Simulation summary

Task: estimate the DD-RSH-CAM result for Ta on B's site in BN (space group F-43m).
Answer: closest tantalum–nitrogen distance, charge state +2 1.84 Å, Ta displacement from the ideal lattice site, charge state +2 0.03 Å, closest tantalum–nitrogen distance, charge state +1 1.87 Å, Ta displacement from the ideal lattice site, charge state +1 0.03 Å, closest tantalum–nitrogen distance, charge state 0 1.90 Å and Ta displacement from the ideal lattice site, charge state 0 0.02 Å

Q: What does hybrid DFT (HSE06) give for Ta on B's site in Al7BN8 (space group Cm) (an ordered alloy)?
A: The closest tantalum–nitrogen distance, charge state +2 is 1.94 Å, the Ta displacement from the ideal lattice site, charge state +2 is 0.15 Å, the closest tantalum–nitrogen distance, charge state +1 is 1.98 Å, the Ta displacement from the ideal lattice site, charge state +1 is 0.30 Å, the closest tantalum–nitrogen distance, charge state 0 is 2.07 Å and the Ta displacement from the ideal lattice site, charge state 0 is 0.37 Å.